First-principles data

PrNiSi2(111) surface (No. 63), spin polarisation off by r²SCAN → work function 3.9 eV